According to r2SCAN on HSE06 geometries, interstitial silicon (Si_{i}) in β-silicon nitride in P6_3/m (charge +1, spin 1/2, about S6 symmetry, nucleus: N with 3 Si at 1.75 to 1.77 Å, 2.52 Å from the atom with the most spin, mean of 6 alike) (remark: in a test radical the isotropic part was over 25% off the all-electron value) has an isotropic hyperfine parameter A_iso of ¹⁴N of 3.15 MHz and a dipolar hyperfine coupling T of ¹⁴N (A∥ = A_iso + 2T) of 1.15 MHz.
According to PBEsol on HSE06 geometries, a fluorine dopant on a nitrogen site (FN) in wurtzite gallium nitride in P6_3mc (charge +1, spin 1/2, about Cs symmetry, nucleus: N with 4 Ga at 1.94 to 1.95 Å, 1.95 Å from the atom with the most spin, mean of 2 alike) (remark: this charge is never the stable one) has an isotropic hyperfine parameter A_iso of ¹⁴N of 21.6 MHz, a dipolar hyperfine coupling T of ¹⁴N (A∥ = A_iso + 2T) of 2.41 MHz, an e²Qq/h (¹⁴N) of -0.17 MHz and an atomic spin population (Voronoi partitioning) of 0.056 electrons.